Q: What does r2SCAN meta-GGA give for Ag2CrSi (space group P4/nmm, #129)?
A: The net magnetization is 0.00 μB/atom.

Task: estimate the r2SCAN meta-GGA result for the (116) surface of Sr2MgMn2P2O2 (space group I-4m2).
Answer: surface energy 1.03 J m⁻²

Q: What does r2SCAN+U give for La2Ni2O5 (space group C2/c, #15)?
A: The maximum on-site magnetic moment is 1.62 μ_B, the μ_0M_s is 0.00 T and the energy change from FM to the most stable non-FM ordering is -25 meV per magnetic atom.

Q: What does r2SCAN+rVV10 give for Nd2Pd3Sb4 (space group Pnma)?
A: The D_calc is 8.70 g cm⁻³, the decomposition energy (negative if stable) is 31 meV atom⁻¹ and the total DOS at the Fermi energy is 0.35 per eV per atom.

Q: What does r2SCAN+rVV10 give for Cu3Sn2O5 (space group P21/c, #14)?
A: The theoretical bandgap is 0.00 eV.

Q: What does a photovoltaic cell's simulation (drift-diffusion, with HSE06's gap and AMSET on r2SCAN's bands) give for SbI2Cl (space group P1, #1)?
A: The power conversion efficiency under 405 nm laser illumination is 61.2 %, the J–V curve fill factor at a laser wavelength of 405 nm is 88 %, the Isc per watt of incident laser power at 405 nm is 326 mA/W and the open-circuit voltage under 405 nm laser illumination is 2.12 V.

Q: What does r2SCAN meta-GGA give for Sc3Fe3Si2B (space group P-62m, #189)?
A: The enthalpy of formation is -0.46 eV per atom.

Q: What does r2SCAN+rVV10 give for Rh2SbTe6 (space group P-31m, #162)?
A: The net magnetization is 0.00 μB/atom.

Q: What does a learned potential, on a structure that the potential relaxed and DFT didn't give for LaY2PdAl3Si2 (space group Amm2, #38)?
A: The MLIP-relaxed volume (no DFT relaxation) is 20.00 A^3/atom, the MLFF formation energy E_form of the MLFF-optimised structure without DFT re-optimisation is -0.814 eV per atom and the machine-learned force field energy above the hull of competing phases (MLFF-optimised geometry, not optimised by DFT) is 18 meV atom⁻¹.

Task: estimate the r2SCAN+U result for Au2ZrTiO5 (space group P1, #1).
Answer: D_calc 8.19 g cm⁻³ and decomposition energy (negative if stable) 73 meV atom⁻¹

Task: estimate the r2SCAN+rVV10 result for Y2C3Sb (space group Pc, #7).
Answer: V/N 18.0 A^3/atom

Task: estimate the r2SCAN+U result for Ti2O3 (space group C2/m).
Answer: maximum on-site magnetic moment 0.63 μ_B, μ_0M_s 0.00 T and energy change from FM to the most stable non-FM ordering -42.9 meV per magnetic atom

Q: What does r2SCAN meta-GGA give for Cs2ZnSn (space group Cmcm, #63)?
A: The V/N is 44.1 A^3/atom.

Q: What does diffusion Monte Carlo on cohesion (with LDA's fixed nodes, against r2SCAN) give for CaCl2F8 (space group C2/c, #15)?
A: The change in cohesive energy on going from DFT to diffusion QMC is -0.24 eV per atom.

Q: What does r2SCAN meta-GGA give for NaGd4H3Br8 (space group Pm, #6)?
A: The V/N is 25.2 A^3/atom.

Q: What does r2SCAN meta-GGA give for LaCo14B2 (space group I4/mmm, #139) (remark: the magnetic order is undecided)?
A: The net magnetization is 0.00 μB/atom.